Simulation summary

We ran BEEF-vdW on paramontroseite vanadium(IV) oxide and found that its calculated band-gap energy is 0.00 eV. In the lab, VO2 (monoclinic M) shows a band gap of 0.7 eV (approximate, insulating low-temperature phase). We ran r2SCAN+rVV10 on ZnSc4As4S [R3m] and found that its calculated band-gap energy is 1.50 eV. When Hf3As4 [I-43d] is calculated with DFT-PBEsol, the calculated band-gap energy is 0.00 eV. When trigonal Lu2CN2O2 [P-3m1, No. 164] is calculated with DFT (LDA), the calculated band-gap energy is 3.62 eV.